BEEF-vdW run on tetragonal PdZn8 (space group I4/mmm), (100) slab, 8.1-Å-thick slab (remark: doubtful) finished: density of states within about 0.2 eV of the Fermi level = 0.386 states/eV per atom
PBEsol run on orthorhombic HfTiNi2Si2 (space group Pmn21), (100) slab, 5.5-Å-thick slab finished: density of states within about 0.2 eV of the Fermi level = 1.014 states/eV per atom
vdW-DF2 run on tetragonal Sc3BC3 (space group P4/mmm) finished: density of states within about 0.2 eV of the Fermi level = 0.294 states/eV per atom
r2SCAN+SOC run on orthorhombic Sr2CaGa2Ge2 (space group Immm) finished: density of states within about 0.2 eV of the Fermi level = 0.257 states/eV per atom
LDA run on Cs4CaF5 (space group I4/m), (001) surface, 4.5 Å film (remark: doubtful) finished: density of states within about 0.2 eV of the Fermi level = 0.171 states/eV per atom
PBEsol run on hexagonal Ti3Cu4Ge2 (space group P-62m), (10-10) slab, 5.3-Å-thick slab finished: density of states within about 0.2 eV of the Fermi level = 0.977 states/eV per atom
PBEsol run on Zr2CuZn6, thin film exposing the (0001) face, approximately 11 Å thick, indexed in the ordered unit cell, with Mg on the outermost Zn sites finished: density of states within about 0.2 eV of the Fermi level = 0.875 states/eV per atom
vdW-DF3-opt2 run on orthorhombic IrPdGe2 (space group Pmn21) finished: density of states within about 0.2 eV of the Fermi level = 0.195 states/eV per atom
vdW-DF-cx run on monoclinic Au8Zn2Sn (space group C2/m), (100) slab, 7.1-Å-thick slab finished: density of states within about 0.2 eV of the Fermi level = 0.267 states/eV per atom
PBEsol run on cubic RuIr3 (space group Pm-3m), (111) slab, 8.8-Å-thick slab (remark: doubtful) finished: density of states within about 0.2 eV of the Fermi level = 1.090 states/eV per atom
PBEsol run on Mg2LaZn2, (100) film, about 9 Å thick (on the ordered crystal's own axes), with Ce for the outermost La finished: density of states within about 0.2 eV of the Fermi level = 1.547 states/eV per atom, spin polarisation near the Fermi level = 50.02 %, largest spin moment on one atom = 0.991 μB
PBEsol run on Mg4Rh5Ge (space group P4/mmm), (110) surface, 4.3 Å film finished: density of states within about 0.2 eV of the Fermi level = 1.360 states/eV per atom
r2SCAN run on PbCdSnTe3 (space group Imm2) finished: density of states within about 0.2 eV of the Fermi level = 0.107 states/eV per atom
HSEsol run on rhombohedral TaNiSi (space group R-3m), (10-11) slab, 13.2-Å-thick slab finished: density of states within about 0.2 eV of the Fermi level = 0.504 states/eV per atom
PBEsol run on PtAg3 (space group I4/mmm), (100) surface, 6.1 Å film finished: density of states within about 0.2 eV of the Fermi level = 0.320 states/eV per atom
PBEsol run on tetragonal Tb2Ni2Sn (space group P4/mbm), (100) slab, 3.6-Å-thick slab finished: density of states within about 0.2 eV of the Fermi level = 3.406 states/eV per atom, spin polarisation near the Fermi level = -78.66 %, largest spin moment on one atom = 5.722 μB
r2SCAN run on V2ZnN (space group P63/mmc) finished: density of states within about 0.2 eV of the Fermi level = 0.658 states/eV per atom
HSE06 run on rhombohedral Y2TeS (space group R3m), (11-20) slab, 9.9-Å-thick slab finished: density of states within about 0.2 eV of the Fermi level = 0.508 states/eV per atom
WC run on orthorhombic trinickel aluminide (Ni3Al) (space group Pmmn), (100) slab, 4.0-Å-thick slab finished: density of states within about 0.2 eV of the Fermi level = 1.579 states/eV per atom
LDA run on Ti2V2Ir (space group I4/mmm) finished: density of states within about 0.2 eV of the Fermi level = 1.017 states/eV per atom
r2SCAN run on rhombohedral Co3Ge2 (space group R-3m) finished: density of states within about 0.2 eV of the Fermi level = 0.642 states/eV per atom, spin polarisation near the Fermi level = -18.41 %, largest spin moment on one atom = 1.116 μB
OFR2 run on orthorhombic Ti5In6 (space group Immm), (001) slab, 19.8-Å-thick slab finished: density of states within about 0.2 eV of the Fermi level = 0.958 states/eV per atom
SG4 run on SrPtIn, thin film exposing the (001) face, approximately 14 Å thick, indexed in the ordered unit cell, with Au on the outermost Pt sites finished: density of states within about 0.2 eV of the Fermi level = 0.563 states/eV per atom
PBEsol run on rhombohedral Co3Pd3Ni (space group R3m), (11-20) slab, 5.2-Å-thick slab finished: density of states within about 0.2 eV of the Fermi level = 1.296 states/eV per atom, spin polarisation near the Fermi level = -74.77 %, largest spin moment on one atom = 2.007 μB